Computed values

At the r2SCAN-L level, Pd3Hg (I4/mmm) shows a near-Fermi-level density of states (DOS, window half-width ≈ 0.2 eV) of 0.787 states/eV per atom and a mean Fermi velocity ⟨vF⟩ of 3.064 10⁵ m/s.
According to HSE06, ZrTe (P-6m2) has a near-Fermi-level density of states (DOS, window half-width ≈ 0.2 eV) of 0.093 states/eV per atom.
At the BEEF-vdW level, MgRhAgGa (F-43m) shows a near-Fermi-level density of states (DOS, window half-width ≈ 0.2 eV) of 0.453 states/eV per atom, a mean Fermi velocity ⟨vF⟩ of 7.347 10⁵ m/s, a polarization-averaged intraband plasma energy of 6.947 eV and an orientation-averaged ρλ product of 8.446 10⁻¹⁶ Ω m².
At the WC level, SrZnInSi2 (Imm2) shows a near-Fermi-level density of states (DOS, window half-width ≈ 0.2 eV) of 0.238 states/eV per atom.